Calculated properties

We ran PBEsol on HSE06 bands + SOC on Si$_{4}$C$_{3}$Ge [I-42m] (uniaxial strain ε = +1.6% along [001]) and found that its electron mobility at 300 K (along the stress) is 5486 cm²/(V s).
When InAlPAs [P3m1] (-1.5% uniaxial strain along [1-100]) is calculated with PBEsol on HSE06 bands + SOC (remark: doubtful), the electron mobility at 300 K (along the stress) is 273.1 cm²/(V s).
We ran PBEsol on HSE06 bands + SOC on InSc$_{3}$N$_{4}$ [P4/mmm] (uniaxial strain ε = +0.5% along [001]) (remark: doubtful) and found that its electron mobility at 300 K (along the stress) is 0.120 cm²/(V s), its hole mobility at 300 K (mean over directions) is 175.9 cm²/(V s), its hole mobility at 300 K (along the stress) is 26.42 cm²/(V s) and its hole mobility at 300 K (across the stress, on average) is 250.6 cm²/(V s).
We ran PBEsol on HSE06 bands + SOC on AlBAs$_{2}$ [R3m] (uniaxial strain ε = -2% along [1-100]) (remark: doubtful) and found that its electron mobility at 300 K (along the stress) is 487.2 cm²/(V s), its hole mobility at 300 K (mean over directions) is 641.0 cm²/(V s), its hole mobility at 300 K (along the stress) is 1206 cm²/(V s) and its hole mobility at 300 K (across the stress, on average) is 358.6 cm²/(V s).